DFT results

LiGdHg30Se8S24 (Cm) by HSE => calculated band gap 0.76 eV
ZnGe4(AsO4)6 (R-3) by r2SCAN+rVV10 => bulk modulus 90 GPa
WMoSe2S2 (P-6m2), (10-12) surface by r2SCAN+rVV10 (remark: may be polar) => surface energy 1.28 J/m2
stannite Cu2ZnSiS4 (I-42m) by HSE06 with spin-orbit coupling => excess of the least direct gap over the band gap by HSE06 with spin-orbit coupling 0.00 eV, narrowing of HSE06's band gap by spin-orbit coupling 0.01 eV